| Crystal | Symmetry | System | Theory | Remark | Result | experimental value |
|---|---|---|---|---|---|---|
| BaScAgS2Se | Cmcm | (110) surface, 3.8 Å film | PBEsol | - | calculated minimum direct band gap 0.987 eV | - |
| TaNbN | P-3m1 | (10-10) surface, 10.7 Å film | r2SCAN | - | D(E) averaged from about 0.2 eV below to about 0.2 eV above EF 0.622 states/eV per atom | - |
| DyCu2Si2 | I4/mmm | (100) surface, 7.8 Å film | PBEsol | - | net magnetic moment μ 0.95 μB/atom | - |
| hexagonal VMo3Te8 | No. 187 | neutral antisite vanadium on the Te sublattice (site 1 of 4), 36-atom supercell | r2SCAN | - | net spin magnetisation per cell 4 μB; largest single-site spin moment (m_max) 1.514 μB | - |
| monoclinic antimony trisulfide | No. 11 | - | LDA | - | calculated band gap 0.82 eV | Sb2S3 (orthorhombic): band gap 1.7 eV (0 K, approximate) |
| GaAl4P2As3 | I-4m2 | - | GAM | - | effective mass of electrons 0.29 m0 | - |
| NiAs-type aluminum arsenide | No. 194 | Al-site Si, 1-in-18 replacement | r²SCAN+SOC | doubtful: it includes the strain energy of another functional's geometry | ΔE_sub 1.24 eV | - |
| LaCuO3 | R-3c | Pb substituting for Cu, 1 in 8 | r2SCAN | - | a 5.566 Å; c lattice constant 13.36 Å; ⟨d⟩ from the doped site to its 6 NNs 2.121 Å; ΔV_atom/V_atom 4.323 % | - |
| triclinic Hg7Se2Te5 | No. 1 | Hg-site vanadium (site 5 of 7), 1-in-14 replacement | PBEsol | doubtful: the moment doesn't fit the electron count, so bands are partly filled on this k-mesh | net spin magnetisation per cell 2.778 μB; largest single-site spin moment (m_max) 2.093 μB | - |
| tetragonal GaCo2CrC | No. 123 | neutral C vacancy defect, 30-atom cell, chemical potentials of the pure elements | PET-OMat-S (machine-learned potential) | - | E_form 0.53 eV | - |
| chalcopyrite CuTlS2 | I-42d | neutral S vacancy, 32-atom cell, from the pure elements | PET-MAD-S 1.6+D3(BJ) (machine-learned potential) | - | E_form 1.12 eV | - |
| rhombohedral FeV3Nb2 | No. 166 | - | HSE06 | - | D(E) averaged from about 0.4 eV below to about 0.4 eV above EF 0.521 states/eV per atom | - |
| BaCaAu2 | P4/mmm | (110) surface, 8.0 Å film | r2SCAN | - | surface energy σ 0.56 J m⁻² | - |
| tetragonal Ba2GeTe2F2 | No. 115 | neutral F vacancy defect (site 1 of 2), 28-atom cell, chemical potentials of the pure elements | PBEsol | - | E_form 5.98 eV | - |
| HfPdZn4 | P4/mmm | neutral Zn vacancy (13-fold site), 24-atom cell | r2SCAN | - | D(E) averaged from about 0.4 eV below to about 0.4 eV above EF 0.478 states/eV per atom | - |
| tetragonal Cu2AgSbTe4 | No. 121 | neutral Sb vacancy defect, 40-atom supercell | MS0 | - | D(E) averaged from about 0.4 eV below to about 0.4 eV above EF 0.467 states/eV per atom | - |
| (110)-oriented cubic GaNiRuMn surface | No. 216 | 4.1 Å thick film | HSE06 | doubtful | spin polarization around the Fermi energy 14.07 % | - |
| Ga6Te3Se2S | Cm | - | r²SCAN+D3(BJ) | - | a 16.74 Å; lattice constant b 3.900 Å; c lattice constant 12.33 Å | - |
| rhombohedral Rh2CoSe3S | No. 166 | - | HSE06 | doubtful: it includes the strain energy of another functional's geometry | ΔH_mix relative to CoRh2S4 (Fd-3m) and CoRh2Se4 (Fd-3m) 6.359 meV atom⁻¹ | - |
| monoclinic Al7Ni5Rh2 | No. 10 | neutral antisite Ni on the Al sublattice (site 4 of 4), 28-atom supercell | PBEsol | - | D(E) averaged from about 0.4 eV below to about 0.4 eV above EF 0.514 states/eV per atom | - |
| trigonal PtZrSe2Te2 | No. 164 | neutral antisite Se on the Te sublattice, 24-atom cell, chemical potentials of the pure elements | r²SCAN-L | doubtful: it includes the strain energy of another functional's geometry | E_form -0.11 eV | - |
| (100)-oriented orthorhombic ordered CdS0.4Se0.6 surface | No. 44 | 4.2 Å thick film | HSE06 | - | EA 3.52 eV | - |
| monoclinic SnHf2Se5Te | No. 8 | neutral antisite Sn on the Hf sublattice (next to 5 Se and 1 Te), 27-atom supercell | r²SCAN+D3(BJ) | - | calculated HOMO-LUMO energy gap ΔEHL 0.060 eV | - |
| monoclinic Sn3In8 | No. 12 | - | r2SCAN | - | D(E) averaged from about 0.4 eV below to about 0.4 eV above EF 0.436 states/eV per atom | - |